Simulation summary

DFT-LDA run on rock-salt MgO with 1 Be for Mg in 16 formula units, (111) film at -2% biaxial strain, space group Cm, pseudocubic axes a ≤ b ≤ c (remark: the same calculation in PBEsol on the r2SCAN+rVV10 structure missed its lab check) finished: electronic contribution to the permittivity along a = 3.11, b-axis optical permittivity = 3.11, ε^∞_cc = 3.11
HSE06 + transition-state theory with r2SCAN prefactors run on an O vacancy in amorphous In-Ga-Zn oxide (In:Ga:Zn = 2:3:1), mean over samples (remark: a learned potential made the glass; not checked against measurements) finished: lg(D / cm² s⁻¹) at 100 °C for q = +2 = -22.0, lg(D / cm² s⁻¹) at 200 °C for q = +2 = -17.6, lg(D / cm² s⁻¹) at 300 °C for q = +2 = -14.8, lg(D / cm² s⁻¹) at 400 °C for q = +2 = -12.8
rev-vdW-DF2 run on an adlayer of CN on Si-terminated ZrSi2(021) (axes c < a < b), 0.92 nm² cell (remark: the surface itself rearranges; at best metastable in rev-vdW-DF2; lies above a mixture of thinner and denser layers in rev-vdW-DF2; may be far too high, as forms that rebuild the surface were set aside) finished: work function Φ at 10.9 nm⁻² = 6.82 eV, adsorbate Bader charge, averaged over the adlayer, at 10.9 adsorbates/nm² = -1.56 e, work function Φ at 14.2 nm⁻² = 6.28 eV, adsorbate Bader charge, averaged over the adlayer, at 14.2 adsorbates/nm² = -1.84 e
detailed balance with unit sticking on r2SCAN+rVV10//rev-vdW-DF2 run on SiCl3OH surface species on an WSi2(112) slab (tetragonal, Si-terminated) (remark: the same calculation in rev-vdW-DF2 missed its lab check on binding energies) finished: base-10 logarithm of the desorption rate constant in s⁻¹ at 200 °C = 11.1, base-10 logarithm of the desorption rate constant in s⁻¹ at 300 °C = 12.1, base-10 logarithm of the desorption rate constant in s⁻¹ at 400 °C = 12.7
optB88-vdW//r2SCAN+rVV10 run on amorphous Si3N4 film surface with NH2 and NH site densities of 4.3 and 4.3 nm⁻², respectively, reaction MoOF4 → MoOF3* + F* at a full inhibitor layer of acetic acid (bound by AcOH + NH2* → C2H3O2* + NH3; 4.3 per nm²), surface cell area 1.16 nm² (remark: not checked against measurements; its edge-sharing tetrahedra may be unusually reactive; one patch of a glass that a learned potential made; other bonds change too; the slab has a lower form) finished: reaction energy with the products still adsorbed, referenced to the separated reactants = -1.46 eV
a mean-field microkinetic model on rev-vdW-DF2 (worse than guessing on published processes) run on thermally driven molybdenum ALD on (110)-oriented Mo with (η5-C5H5)Mo(CO)3H, CH3CH2I and H2 dosed in that order, doses: 10 Pa for 2 s then 100 Pa for 10 s then 100 Pa for 10 s, with 5 s purges (remark: this model missed its lab check; the model has no sink for the precursor's carbon, so any that stays limits growth; no growth of Mo, with solid MoC favoured; that may be false, as this functional puts deposition too far uphill; not yet steady) finished: net Mo GPC at 300 °C = 0.011 atoms/nm², net Mo GPC at 400 °C = 0.022 atoms/nm²
RPBE//r2SCAN+rVV10 run on fluorinated α-Al2O3 (0001) surface with an F coverage of 15.3 nm⁻², reaction AlI3* → Al vacancy + AlI3(g) at a top Al atom (originally bonded to 3 O and 3 F), 1.37 nm² supercell (remark: not checked against measurements) finished: energy required for desorption of the etch product = -0.45 eV
r2SCAN-D4//ωB97X-D3(BJ) run on gas-phase dissociative ionization e⁻ + SiF3(NHtBu) → SiF3⁺ + NHtBu + 2 e⁻ (remark: not checked against measurements) finished: thermochemical reaction threshold ΔE(0 K) = 13.80 eV
ωB97X-D3(BJ) run on gaseous GeMe2I⁻, singlet, anion of: iododimethylgermanium finished: r(Ge-C) (center to ligand) = 2.025 Å, germanium–iodine distance = 2.720 Å, C–Ge–C angle = 95 deg, C–Ge–I interatomic angle = 94 deg
r2SCAN+rVV10 on rescaled r2SCAN geometries run on PtAl2 (Fm-3m), C trapped at a vacancy of Al (remark: not checked against measurements; a lower, broken-up form of the interstitial isn't counted) finished: log₁₀(N_vac/N_host) for a trapped C fraction of 0.5 at T = 100 °C = -17.0, log₁₀(N_vac/N_host) for a trapped C fraction of 0.5 at T = 400 °C = -9.9, log₁₀(N_vac/N_host) for a trapped C fraction of 0.5 at T = 800 °C = -6.6
HSE06+rVV10 on r2SCAN+rVV10 geometries run on one Au atom on free-standing pristine monolayer 1H-MoS2, at 6% biaxial tension (remark: not checked against measurements) finished: permeation barrier across the sheet, referenced to the landing site = 1.04 eV
PBE0-D3(BJ)//ωB97X-D3(BJ) run on gas-phase dissociative electron attachment e⁻ + OSiMe3 → Si(O)Me2 + CH3⁻, parent molecule: trimethylsiloxyl radical (remark: not checked against measurements) finished: thermochemical reaction threshold ΔE(0 K) = 1.27 eV
PBEsol + SOC + Landauer transport run on Al replacing Ir at an asymmetric grain boundary of CsCl-type IrAl (Σ = 75, boundary planes (3 -4 0) and (2 -11 10), misorientation angle 52.2°), areal antisite concentration of 1.49 nm⁻², lowest-energy geometry obtained (remark: the same calculation in r2SCAN missed its lab check on pure metals' clean boundaries; may not be converged) finished: resistance-area product = 8.67 fΩ m², mean electron reflection probability for incidence from the (3 -4 0) grain = 72.5 %, mean electron reflection probability for incidence from the (2 -11 10) grain = 72.8 %, Landauer conductance per unit area = 0.08377 ×10¹⁵ S/m²
HSE06-D3(BJ)//r2SCAN+rVV10 with a ωB97M-V cluster correction run on diamond(111), with one H on each top C atom, reaction C-H* + MoO2Cl2 → C-MoO2Cl* + HCl (ligand exchange on a hydrogen-ended surface), 0.88 nm² cell (remark: not checked against measurements; its electronic state is in doubt) finished: E_ads of the unreacted molecule (negative = bound) = -0.36 eV
ωB97M-V//ωB97X-D3(BJ) run on the gas-phase dissociative ionization e⁻ + FeF → Fe⁺ + F + 2 e⁻ (remark: not checked against measurements; a ground state's spin is unsure) finished: thermochemical reaction threshold ΔE(0 K) = 12.56 eV
r2SCAN+rVV10 run on Mg-doped tetragonal (P42/nmc) Hf0.5Zr0.5O2 with Mg on 3.12% of cation sites and compensating vacancies on 1.56% of O sites, fully relaxed, single Zr16Hf15MgO63 SQS finished: average QTAIM atomic charge of Mg = 1.77 e, average QTAIM atomic charge of Hf = 2.73 e, average QTAIM atomic charge of Zr = 2.70 e, average QTAIM atomic charge of O = -1.36 e
ωB97M-V without VV10//ωB97X-D3(BJ) run on gaseous Ni(OH)(Me-amd), name: (N,N'-dimethylacetamidinato)(hydroxo)nickel finished: dipole moment = 4.22 D
scalar-relativistic Hartree-Fock run on neutral Al atom interacting with a neutral Cl atom in vacuum, zero of energy at infinitely separated atoms, lowest electronic state obtained (remark: not checked against measurements) finished: E_int at R = 0.125 Å = 11153.7 eV, E_int at R = 0.15 Å = 8173.0 eV, E_int at R = 0.2 Å = 4748.5 eV, E_int at R = 0.25 Å = 2986.2 eV, E_int at R = 0.3 Å = 2012.9 eV, E_int at R = 0.35 Å = 1444.7 eV
CCSD(T)//PBE0-D3(BJ) run on the gas-phase reaction Mo2F10 → 2 MoF5 (remark: not checked against measurements; a ground state's spin is unsure) finished: dissociation enthalpy ΔH_diss at 298 K = 134.3 kJ mol⁻¹
r2SCAN-D4//ωB97X-D3(BJ) run on gas-phase dissociative ionization e⁻ + TiCl(NMe2) → Ti(NMe2) + Cl⁺ + 2 e⁻ (remark: not checked against measurements; a ground state's spin is unsure) finished: thermochemical reaction threshold ΔE(0 K) = 18.20 eV
DFT (r2SCAN) run on GaN (P63mc) with Mg on 6.25% of the Ga sites (2.7×10²¹ cm⁻³), periodic array of neutral dopants, at the undoped r2SCAN lattice, no spin-orbit coupling (remark: not checked against measurements) finished: total magnetic moment per dopant = 0.38 Bohr magnetons, local magnetic moment of Mg = 0.01 Bohr magnetons, magnetization on the sites adjacent to Mg = 0.22 Bohr magnetons
HSE06-D3//r2SCAN+rVV10 run on WCl5 adsorbed on bare Ge(100), with buckled dimers (p(2×2)), coverage 0.78 per nm², intact (remark: the same calculation in r2SCAN+rVV10 missed its lab check; the gap nearly closes, so it's sensitive to the cell and method) finished: ΔE_ads (negative means binding) = -2.44 eV
PBEsol ΔSCF on r2SCAN+rVV10 geometries run on silanol-terminated SiO2 (α-cristobalite, (101) face) with 4.9 single ≡Si–OH sites per nm², surface O atom (bonded to Si, and to Mo of the adsorbate; 0.4 Å below the adsorbate-free surface's top heavy atom) beside the adsorbed product of the step O-MoCl4* + N2H4 → O-MoCl3(NHNH2)* + HCl (earlier: MoCl5 binds at O-H and loses Cl as HCl), θ = 0.61 nm⁻² (remark: its lab check passed, but had no case like this; the product may have lower forms) finished: binding energy E_b of the oxygen 1s level with respect to the vacuum level of the surface without adsorbates (calibrated to one measured line) = 537.46 eV, ΔBE(O 1s) vs. the substrate peak = -0.49 eV
PBEsol (partly with r2SCAN force constants) + T-matrix and Boltzmann transport run on zinc-blende SiC, Fe in an interstitial position (Fe(i)), defect conc. 1E20/cm³, zero charge, 2 unpaired e⁻ (remark: the same calculation in r2SCAN missed its lab check; leaves out scattering by the defect's spin or reorientation; may not be converged in the phonon mesh; from a small supercell, whose images affect the defect strongly; the force constants are rough) finished: κ_ph at T = 200 K = 278 W m⁻¹ K⁻¹, κ_ph at T = 400 K = 149 W m⁻¹ K⁻¹, κ_ph at T = 600 K = 107 W m⁻¹ K⁻¹